DFT results

Within r²SCAN+D4, Au3Al2 (Pnma) is found to have a formation energy of -0.35 eV per atom.